crystal, space group, system, theory, remark, result
Sr5O2(AsO4)2, P4212, -, hybrid DFT (HSE06), -, magnetic moment 0.00 μB per atom
CsNa2Li9Si12O30, P-1, -, r2SCAN+rVV10, -, magnetic moment 0.00 μB per atom
KNi2TiO3(AsO4), R-3, -, r2SCAN+U, -, formation energy from the elements -2.01 eV per atom
CoGa2, Fddd, -, DFT (r2SCAN), -, maximum atomic magnetic moment μ_max 1.10 μB; volume magnetization μ_0M 0.29 T; absolute DOS spin polarization at E_F 87 %; min(E_non-FM) − E_FM 42 meV per magnetic atom
Li5MgNbN4, Pmmn, C-for-N substitution (C_N), "r2SCAN, against HSE06's band edges", -, "donor energy level below the bottom of the conduction band 3.10 eV; acceptor CTL w.r.t. VBM 1.74 eV; trap depth of the deepest defect level, relative to the nearest band edge 1.74 eV; photon energy at the acceptor emission maximum 1.60 eV; classical capture barrier 1.09 eV"
CdSeS, Pca21, -, DFT (r2SCAN), -, magnetic moment 0.00 μB per atom
CaEr3Co7Si7, P4/nmm, -, DFT (PBEsol), -, compression modulus 106 GPa
TlCu3Te3, Cmcm, -, DFT (r2SCAN), -, magnetic moment 0.00 μB per atom
Ca4P2O, I-42d, (1 0 0) facet, r2SCAN+rVV10, -, specific surface energy 0.62 J m-2
ordered CuIn0.5Al0.5Se1.5S0.5, P1, -, DFT (r2SCAN), -, magnetic moment 0.00 μB per atom
Sc3BiAs, Pnma, -, DFT (r2SCAN), -, modulus of rigidity (G) 47 GPa; E 118 GPa
PbHfO4, Cmmm, -, DFT (r2SCAN), -, compression modulus 183 GPa
TlSrPb2SnV3O12, P-1, -, hybrid DFT (HSE06), -, volume 17.6 Å^3/atom
Hf2Zr3TaC3N3, P2/m, -, DFT (r2SCAN), -, magnetic moment 0.00 μB per atom
Ca2In2O5, Pnma, -, hybrid DFT (HSE06), -, calculated energy band gap 2.71 eV
thallium hexafluorosilicate (Tl2SiF6), P-3m1, -, DFT (r2SCAN), -, compression modulus 31 GPa
Sr2Si3O8, P21/c, -, "G0W0@r2SCAN, before the exciton", -, "calculated E_g (G0W0, no excitonic correction) 7.76 eV"
La3Sc2Al3O12, Ia-3d, -, DFT (r2SCAN), -, theoretical density 5.03 g/cm^3; formation energy with respect to competing phases 24 meV/atom; cohesive energy (E_coh) 6.89 eV per atom
LiBaGe2, P4/mmm, -, "a learned potential, on a structure that the potential relaxed and DFT didn't", -, "volume after relaxation with a machine-learning interatomic potential instead of DFT 30.75 Å^3/atom; MLIP formation energy (MLIP-relaxed structure, no DFT relaxation) -0.216 eV per atom; energy relative to competing phases from a machine-learning potential, on a geometry optimized with the potential but not with DFT 366 meV/atom"
NdAgS2, R-3m, -, r2SCAN+rVV10, -, theoretical density 5.89 g/cm^3; formation energy with respect to competing phases 70 meV/atom
Li2CuAsS4, I-4, (1 0 1) facet, DFT (r2SCAN), may be polar, specific surface energy 0.56 J m-2
Mg4ON2, Fd-3m, (3 1 0) facet, r2SCAN+rVV10, may be polar, specific surface energy 1.78 J m-2
Na2LiSbTe3, P213, -, r2SCAN+rVV10, -, volume 29.8 Å^3/atom
Ba3ZnV4(PO4)8, P1, -, r2SCAN+U, -, theoretical density 3.69 g/cm^3; formation energy with respect to competing phases 27 meV/atom